4H-silicon carbide, Ti(Si)-N(i), ground-state structure at each charge state q by DD-r2SCAN (remark: the spin is unsure; not checked against measurements) → relaxation volume in charge state +1 with the Fermi level at the valence band maximum 13.7 Å³, charge-state +1 relaxation volume, Fermi level pinned to the conduction band edge 14.2 Å³, gradient of formation energy against tensile biaxial strain, (001) plane, charge +1, p-type limit (EF at VBM) -240 meV/%, minimum ∂E_form/∂ε over orientations, uniaxial tension along [100] with lateral relaxation, charge state +1, Fermi level at Ev -103 meV/%, strain coefficient of the formation energy (tension positive) for uniaxial loading along [100] with free lateral relaxation, most positive over orientations, charge +1, Fermi level at EV -82 meV/%
diamond-cubic Ge (Fd-3m), Bi on Ge's site next to a vacancy of Ge, in its lowest form at each charge by r2SCAN meta-GGA (remark: the spin is unsure) → relaxation volume in charge state -1 with the Fermi level at the valence band maximum -4.4 Å³, charge-state -1 relaxation volume, Fermi level pinned to the conduction band edge -11.8 Å³, gradient of formation energy against tensile biaxial strain, (001) plane, charge -1, p-type limit (EF at VBM) 25 meV/%, minimum ∂E_form/∂ε over orientations, uniaxial tension along [110] with lateral relaxation, charge state -1, Fermi level at Ev 8 meV/%, strain coefficient of the formation energy (tension positive) for uniaxial loading along [110] with free lateral relaxation, most positive over orientations, charge -1, Fermi level at EV 17 meV/%
sapphire (aluminium oxide), Ca(Al)-F(O), ground-state structure at each charge state q by HSE06 hybrid DFT (remark: not checked against measurements) → relaxation volume in charge state -2 with the Fermi level at the valence band maximum 18.1 Å³, charge-state -2 relaxation volume, Fermi level pinned to the conduction band edge 1.7 Å³, gradient of formation energy against tensile biaxial strain, (001) plane, charge -2, p-type limit (EF at VBM) -744 meV/%, minimum ∂E_form/∂ε over orientations, uniaxial tension along [100] with lateral relaxation, charge state -2, Fermi level at Ev -287 meV/%, strain coefficient of the formation energy (tension positive) for uniaxial loading along [100] with free lateral relaxation, most positive over orientations, charge -2, Fermi level at EV -244 meV/%
hexagonal lanthanum(III) oxide, Ge(La)-Zr(La), ground-state structure at each charge state q by DD-r2SCAN (remark: not checked against measurements) → relaxation volume in charge state +2 with the Fermi level at the valence band maximum -6.2 Å³, charge-state +2 relaxation volume, Fermi level pinned to the conduction band edge -5.3 Å³, gradient of formation energy against tensile biaxial strain, (001) plane, charge +2, p-type limit (EF at VBM) 414 meV/%, minimum ∂E_form/∂ε over orientations, uniaxial tension along [100] with lateral relaxation, charge state +2, Fermi level at Ev 78 meV/%, strain coefficient of the formation energy (tension positive) for uniaxial loading along [100] with free lateral relaxation, most positive over orientations, charge +2, Fermi level at EV 80 meV/%
cubic BAs (F-43m), Cu on B's site, in its lowest form at each charge by r2SCAN meta-GGA (remark: not checked against measurements) → relaxation volume in charge state -2 with the Fermi level at the valence band maximum 11.2 Å³, charge-state -2 relaxation volume, Fermi level pinned to the conduction band edge 13.5 Å³, gradient of formation energy against tensile biaxial strain, (001) plane, charge -2, p-type limit (EF at VBM) -152 meV/%, formation energy strain slope, uniaxial tension ∥ [110], q = -2, EF − E_VBM = 0 -75 meV/%
monoclinic hafnium dioxide (P2_1/c), Nb(Hf)-F(i), ground-state structure at each charge state q by DD-r2SCAN (remark: not checked against measurements) → relaxation volume ΔV_rel of the 0 charge state -0.4 Å³, slope of the defect formation energy versus biaxial strain in the (001) plane (tensile positive) for charge state 0 104 meV/%, slope of defect formation energy vs. axial tensile strain, uniaxial stress in the [100] direction, q = 0 43 meV/%
zinc(II) selenide (ZnSe), point defect As(Se), ground-state structure at each charge state q by HSE06 hybrid DFT (remark: the spin is unsure; not checked against measurements) → relaxation volume in charge state +1 with the Fermi level at the valence band maximum 19.9 Å³, charge-state +1 relaxation volume, Fermi level pinned to the conduction band edge 31.5 Å³, biaxial strain coefficient of the defect formation energy ((001) plane, tensile positive), lowest value over all orientations, charge state +1, Fermi energy at the valence-band edge -105 meV/%, largest (most positive) strain derivative of the formation energy among defect orientations, (001) biaxial tension, charge state +1, Fermi level at the valence band maximum 12 meV/%, minimum ∂E_form/∂ε over orientations, uniaxial tension along [110] with lateral relaxation, charge state +1, Fermi level at Ev -54 meV/%, strain coefficient of the formation energy (tension positive) for uniaxial loading along [110] with free lateral relaxation, most positive over orientations, charge +1, Fermi level at EV 35 meV/%
alpha-quartz germanium oxide, point defect Al(i), lowest-energy state along the hop path by HSE06 hybrid DFT (remark: not checked against measurements) → relaxation volume in charge state +1 with the Fermi level at the valence band maximum 24.1 Å³, charge-state +1 relaxation volume, Fermi level pinned to the conduction band edge 33.1 Å³
zinc-blende InP (F-43m), Pd on In's site, in its lowest form at each charge by HSE06 hybrid DFT (remark: the same atoms are lower as another defect; the spin is unsure) → relaxation volume in charge state +1 with the Fermi level at the valence band maximum -12.0 Å³, charge-state +1 relaxation volume, Fermi level pinned to the conduction band edge 2.1 Å³, biaxial strain coefficient of the defect formation energy ((001) plane, tensile positive), lowest value over all orientations, charge state +1, Fermi energy at the valence-band edge -7 meV/%, largest (most positive) strain derivative of the formation energy among defect orientations, (001) biaxial tension, charge state +1, Fermi level at the valence band maximum 76 meV/%, minimum ∂E_form/∂ε over orientations, uniaxial tension along [110] with lateral relaxation, charge state +1, Fermi level at Ev -5 meV/%, strain coefficient of the formation energy (tension positive) for uniaxial loading along [110] with free lateral relaxation, most positive over orientations, charge +1, Fermi level at EV 47 meV/%
RuO2 (P42/mnm), B trapped at a vacancy of Ru, B next to 3 O by r2SCAN meta-GGA (remark: run without spin, though r2SCAN would give the crystal moments; rough, from a coarse k-mesh) → Ω_rel -1.4 Å³
gallium(III) arsenide (GaAs), Be(Ga)-Li(i), ground-state structure at each charge state q by HSE06 hybrid DFT → relaxation volume ΔV_rel of the 0 charge state -6.4 Å³, slope of the defect formation energy versus biaxial strain in the (001) plane (tensile positive) for charge state 0 33 meV/%, dE_f/dε for uniaxial stress ∥ [110] (ε > 0 in tension, q = 0, min. over orientations) 13 meV/%, strain derivative of the defect formation energy for uniaxial stress along [110] (tensile strain positive), charge state 0, maximum over defect orientations 19 meV/%
magnesia (MgO), N(O)-Sc(Mg), ground-state structure at each charge state q by r2SCAN meta-GGA (remark: not checked against measurements) → relaxation volume in charge state +1 with the Fermi level at the valence band maximum 7.6 Å³, charge-state +1 relaxation volume, Fermi level pinned to the conduction band edge 17.4 Å³
rutile tin dioxide, tin-site rhenium, energetically preferred configuration in each charge state by HSE06 hybrid DFT (remark: not checked against measurements) → relaxation volume in charge state +2 with the Fermi level at the valence band maximum -4.9 Å³, charge-state +2 relaxation volume, Fermi level pinned to the conduction band edge 12.7 Å³
gallium(III) nitride (GaN), Sc(Ga)-N(i), ground-state structure at each charge state q by DD-r2SCAN (remark: not checked against measurements) → relaxation volume in charge state +1 with the Fermi level at the valence band maximum 17.2 Å³, charge-state +1 relaxation volume, Fermi level pinned to the conduction band edge 23.2 Å³, gradient of formation energy against tensile biaxial strain, (001) plane, charge +1, p-type limit (EF at VBM) -501 meV/%, minimum ∂E_form/∂ε over orientations, uniaxial tension along [100] with lateral relaxation, charge state +1, Fermi level at Ev -199 meV/%, strain coefficient of the formation energy (tension positive) for uniaxial loading along [100] with free lateral relaxation, most positive over orientations, charge +1, Fermi level at EV -107 meV/%
aluminum nitride (AlN), Be(Al)-Ge(Al), ground-state structure at each charge state q by DD-r2SCAN (remark: not checked against measurements) → relaxation volume in charge state +1 with the Fermi level at the valence band maximum -1.3 Å³, charge-state +1 relaxation volume, Fermi level pinned to the conduction band edge 5.7 Å³, gradient of formation energy against tensile biaxial strain, (001) plane, charge +1, p-type limit (EF at VBM) 176 meV/%, minimum ∂E_form/∂ε over orientations, uniaxial tension along [100] with lateral relaxation, charge state +1, Fermi level at Ev 60 meV/%, strain coefficient of the formation energy (tension positive) for uniaxial loading along [100] with free lateral relaxation, most positive over orientations, charge +1, Fermi level at EV 66 meV/%
HZO (HfZrO4) (Pc), F(O)-Ti(Hf), ordered phase of the alloy, minimum-energy defect configuration at each q by r2SCAN meta-GGA (remark: not checked against measurements) → relaxation volume ΔV_rel of the 0 charge state -1.2 Å³
zinc-blende ZnS, point defect Cl(i), lowest-energy state along the hop path by HSE06 hybrid DFT (remark: not checked against measurements) → relaxation volume in charge state -1 with the Fermi level at the valence band maximum 27.3 Å³, charge-state -1 relaxation volume, Fermi level pinned to the conduction band edge 17.1 Å³
cubic yttrium(III) oxide, Al(Y)-Si(Y), ground-state structure at each charge state q by HSE06 hybrid DFT (remark: not checked against measurements) → relaxation volume in charge state +1 with the Fermi level at the valence band maximum -25.2 Å³, charge-state +1 relaxation volume, Fermi level pinned to the conduction band edge -20.6 Å³, biaxial strain coefficient of the defect formation energy ((001) plane, tensile positive), lowest value over all orientations, charge state +1, Fermi energy at the valence-band edge 183 meV/%, largest (most positive) strain derivative of the formation energy among defect orientations, (001) biaxial tension, charge state +1, Fermi level at the valence band maximum 347 meV/%, minimum ∂E_form/∂ε over orientations, uniaxial tension along [110] with lateral relaxation, charge state +1, Fermi level at Ev 23 meV/%, strain coefficient of the formation energy (tension positive) for uniaxial loading along [110] with free lateral relaxation, most positive over orientations, charge +1, Fermi level at EV 187 meV/%
gallium antimonide (GaSb), point defect Sb(Ga), ground-state structure at each charge state q by DD-r2SCAN (remark: not checked against measurements) → relaxation volume in charge state +1 with the Fermi level at the valence band maximum 22.0 Å³, charge-state +1 relaxation volume, Fermi level pinned to the conduction band edge 45.2 Å³, gradient of formation energy against tensile biaxial strain, (001) plane, charge +1, p-type limit (EF at VBM) -87 meV/%, formation energy strain slope, uniaxial tension ∥ [110], q = +1, EF − E_VBM = 0 -42 meV/%
disilicon dinitride oxide (Si2N2O) (Cmc2_1), B(Si)-P(Si), ground-state structure at each charge state q by r2SCAN meta-GGA (remark: not checked against measurements) → relaxation volume in charge state +1 with the Fermi level at the valence band maximum -17.6 Å³, charge-state +1 relaxation volume, Fermi level pinned to the conduction band edge -6.9 Å³
zinc-blende GaP (F-43m), Cd on Ga's site next to S on P's site, in its lowest form at each charge by r2SCAN meta-GGA (remark: not checked against measurements) → relaxation volume ΔV_rel of the 0 charge state 9.5 Å³, slope of the defect formation energy versus biaxial strain in the (001) plane (tensile positive) for charge state 0 -59 meV/%, dE_f/dε for uniaxial stress ∥ [110] (ε > 0 in tension, q = 0, min. over orientations) -33 meV/%, strain derivative of the defect formation energy for uniaxial stress along [110] (tensile strain positive), charge state 0, maximum over defect orientations -26 meV/%
cubic scandium(III) oxide, Y(Sc)-Vac(Sc), lowest-energy state along the hop path by r2SCAN meta-GGA (remark: a rival form or path lies close; not checked against measurements) → relaxation volume in charge state -3 with the Fermi level at the valence band maximum 16.9 Å³, charge-state -3 relaxation volume, Fermi level pinned to the conduction band edge 12.9 Å³
Pt (Fm-3m), Sn on Pt's site next to a vacancy of Pt, in the lowest form on its migration path by RPBE (remark: the same calculation in PBEsol missed its lab check) → Ω_rel -2.6 Å³
Nb (Im-3m), Cl trapped at a vacancy, Cl next to 5 Nb by r2SCAN meta-GGA (remark: rough, from a coarse k-mesh) → Ω_rel 2.2 Å³
Nb4N3 (I4/mmm), F trapped at a vacancy of Nb, minimum-energy V_Nb site, local environment of F: 5 Nb, 12 N by r2SCAN meta-GGA (remark: rough, from a coarse k-mesh) → Ω_rel 1.0 Å³
gold (Au) (Fm-3m), Zr on Au's site at the coherent twin boundary on (111) by r2SCAN (VASP) → relaxation volume at a bulk-like site far from the fault plane 3.6 Å³
anatase (titania), point defect Ru(i), lowest-energy state along the hop path by r2SCAN meta-GGA (remark: not checked against measurements) → relaxation volume in charge state +2 with the Fermi level at the valence band maximum 12.4 Å³, charge-state +2 relaxation volume, Fermi level pinned to the conduction band edge 11.3 Å³
α-beryllia, point defect K(i), lowest-energy state along the hop path by HSE06 hybrid DFT (remark: not checked against measurements) → relaxation volume in charge state +1 with the Fermi level at the valence band maximum 25.6 Å³, charge-state +1 relaxation volume, Fermi level pinned to the conduction band edge 33.6 Å³
beta-silicon nitride (P6_3/m), Ge(Si)-Si(N), ground-state structure at each charge state q by DD-r2SCAN (remark: not checked against measurements) → relaxation volume in charge state -1 with the Fermi level at the valence band maximum 12.5 Å³, charge-state -1 relaxation volume, Fermi level pinned to the conduction band edge 10.3 Å³, gradient of formation energy against tensile biaxial strain, (001) plane, charge -1, p-type limit (EF at VBM) -279 meV/%, minimum ∂E_form/∂ε over orientations, uniaxial tension along [100] with lateral relaxation, charge state -1, Fermi level at Ev -242 meV/%, strain coefficient of the formation energy (tension positive) for uniaxial loading along [100] with free lateral relaxation, most positive over orientations, charge -1, Fermi level at EV 124 meV/%
α-calcium fluoride, La(Ca)-La(Ca), ground-state structure at each charge state q by r2SCAN meta-GGA (remark: not checked against measurements) → relaxation volume in charge state +1 with the Fermi level at the valence band maximum 22.2 Å³, charge-state +1 relaxation volume, Fermi level pinned to the conduction band edge 32.9 Å³
baddeleyite (zirconium oxide), Ga(Zr)-Vac(O), ground-state structure at each charge state q by r2SCAN meta-GGA (remark: not checked against measurements) → relaxation volume in charge state +1 with the Fermi level at the valence band maximum -3.8 Å³, charge-state +1 relaxation volume, Fermi level pinned to the conduction band edge -3.7 Å³, gradient of formation energy against tensile biaxial strain, (001) plane, charge +1, p-type limit (EF at VBM) 133 meV/%, formation energy strain slope, uniaxial tension ∥ [100], q = +1, EF − E_VBM = 0 39 meV/%
alpha-quartz silicon dioxide, C(O)-C(Si), ground-state structure at each charge state q by HSE06 hybrid DFT (remark: not checked against measurements) → relaxation volume in charge state +1 with the Fermi level at the valence band maximum -31.2 Å³, charge-state +1 relaxation volume, Fermi level pinned to the conduction band edge -14.4 Å³